First-principles data

formula & case & method & remark & switching barrier [meV per formula unit] & energy of the reversed state relative to the start, with the dopants left in place [meV per formula unit] & spontaneous polarization (half the charge switched along c) [μC/cm²] \\
\hline
GaN (wurtzite), Lu content 8.33% of cation sites & stress-free, single Ga44Lu4N48 special quasirandom structure, collective polarization reversal through the hexagonal-BN-like intermediate & LDA & not checked against measurements & 408.4 & 0.0 & 131.2 \\